DFT results

tetragonal LaAgAl$_{3}$ [I4mm]; r2SCAN; nearest neighbours (Ag–Al): 2.55 Å; nearest neighbours (La–Al): 3.26 Å
Fe2AlGe [P4/mmm]; r2SCAN; nearest neighbours (Fe–Ge): 2.48 Å; nearest neighbours (Fe–Al): 2.55 Å
orthorhombic Y$_{2}$Ni$_{4}$Sn$_{3}$ [Cmce]; r2SCAN; nearest neighbours (Ni–Sn): 2.56 Å; nearest neighbours (Y–Ni): 2.79 Å
Rh2Sn3S3 [R-3]; r2SCAN; nearest neighbours (Rh–S): 2.41 Å; nearest neighbours (Rh–Sn): 2.55 Å
orthorhombic NpV$_{2}$PoO$_{8}$ [Imm2]; r2SCAN; nearest neighbours (V–O): 1.71 Å; nearest neighbours (Po–O): 2.14 Å; nearest neighbours (Np–O): 2.28 Å
orthorhombic Nb$_{3}$Rh$_{2}$Pt$_{3}$ [Pmmm]; r2SCAN; nearest neighbours (Nb–Pt): 2.78 Å; nearest neighbours (Nb–Rh): 2.78 Å; nearest neighbours (Pt–Pt): 2.78 Å
tetragonal Ta$_{4}$Zn$_{5}$ [I4/mmm]; r2SCAN; nearest neighbours (Zn–Zn): 2.68 Å; nearest neighbours (Ta–Zn): 2.74 Å
tetragonal Sc$_{6}$HfAl [P4/mmm]; r2SCAN; nearest neighbours (Sc–Sc): 3.15 Å; nearest neighbours (Sc–Al): 3.19 Å; nearest neighbours (Sc–Hf): 3.19 Å
Pd4Ag3Al [I4/mmm]; r2SCAN; nearest neighbours (Pd–Ag): 2.67 Å; nearest neighbours (Pd–Al): 2.67 Å
CoPt6Ge [Fmmm]; r2SCAN; nearest neighbours (Co–Pt): 2.65 Å; nearest neighbours (Pt–Ge): 2.65 Å; nearest neighbours (Pt–Pt): 2.73 Å
triclinic C$_{16}$H$_{14}$BrCuN$_{2}$O [P-1]; r2SCAN+rVV10; nearest neighbours (H–C): 1.08 Å; nearest neighbours (C–O): 1.23 Å; nearest neighbours (N–C): 1.30 Å; nearest neighbours (C–C): 1.38 Å; nearest neighbours (N–Cu): 1.92 Å; nearest neighbours (Cu–Br): 2.38 Å
Na2CaIrCl8 [P2/m]; r2SCAN+rVV10; nearest neighbours (Ir–Cl): 2.31 Å; nearest neighbours (Ca–Cl): 2.60 Å; nearest neighbours (Na–Cl): 2.64 Å
LaRhCuP2 [I-4m2]; r2SCAN; nearest neighbours (Cu–P): 2.41 Å; nearest neighbours (Rh–P): 2.41 Å; nearest neighbours (La–P): 3.13 Å
Ti6FeZn5 [Immm]; r2SCAN; nearest neighbours (Ti–Fe): 2.59 Å; nearest neighbours (Ti–Zn): 2.65 Å
WMnIr2 [P4/mmm]; r2SCAN; nearest neighbours (Mn–Ir): 2.70 Å; nearest neighbours (W–Ir): 2.70 Å
orthorhombic VCu$_{6}$Zn$_{5}$ [Cmmm]; r2SCAN; nearest neighbours (Cu–Zn): 2.51 Å; nearest neighbours (V–Cu): 2.56 Å